Simulation summary

Formula & Symmetry & System & Functional & Theoretical band gap [eV] & experiment \\
\hline
hexagonal CrCoGe & P6$_3$/mmc, no. 194 & - & LDA & 0.00 & - \\
monoclinic CuAgO$_3$ & C2, no. 5 & 1/1 SL & evGW0@r²SCAN & 1.14 & - \\
rhombohedral HfTiC & R3m, no. 160 & 1/1 SL & LDA & 0.00 & - \\
AgGa3AsPSe2 & Pm & 2 + 2 superlattice & r2SCAN & 0.70 & - \\
ScInSe2 & R3m & - & r2SCAN & 0.00 & - \\
trigonal Sr$_2$Ag$_2$AsBi & P3m1, no. 156 & - & HSE06 & 0.00 & - \\
B2 IrAl & - & - & r2SCAN & 0.00 & - \\
orthorhombic ZnGaPO & Pmc2$_1$, no. 26 & - & WC & 0.00 & - \\
trigonal Cr$_3$Fe$_3$N$_2$ & P321, no. 150 & 1/1 SL & HSE06 & 0.00 & - \\
orthorhombic LiBaCaCuO$_4$ & Pmmm, no. 47 & 1/1 SL & BEEF-vdW & 0.40 & - \\
tetragonal La$_2$Rh$_2$B$_2$CN & P4mm, no. 99 & 1/1 SL & vdW-DF-cx & 0.00 & - \\
trigonal LaAgCdP$_2$ & P3m1, no. 156 & - & r2SCAN & 0.96 & - \\
La4GeSi3 & Pmm2 & - & HSE06 & 0.00 & - \\
Ca6SeTeS4 & C2 & - & TASK & 3.28 & - \\
TiSeS & R3m & 2 + 2 superlattice & HSE06 & 0.00 & - \\
Ag2CuNiIn4 & P-6m2 & 1 + 1 superlattice & HSE06 & 0.00 & - \\
tetragonal NiZnGa & P4$_2$/mmc, no. 131 & - & HSE06 & 0.00 & - \\
rhombohedral InBiSe$_2$ & R$\bar{3}$m, no. 166 & - & HSEsol & 0.00 & - \\
cubic GdIr$_3$C & Pm$\bar{3}$m, no. 221 & - & HSE06 & 0.00 & - \\
tetragonal Ta$_2$Co & I4/mcm, no. 140 & - & r2SCAN & 0.00 & band gap = 0 eV (C16, a metal, no gap) \\
BaSrCa4SeTe5 & Cm & 1 + 1 superlattice & HSE06 & 2.32 & - \\
CoPtNiSi3 & No. 160 & - & v2-sregTM & 0.00 & - \\
tetragonal TiO$_2$ & I4$_1$/amd, no. 141 & - & HSE06 & 4.98 & TiO2 (rutile, P42/mnm): band gap = 3.1 eV (bulk) \\
Sb$_2$S$_2$Te & - & 2D sheet, parallel-stacked bilayer, S on top of S & HSE12s & 1.38 & - \\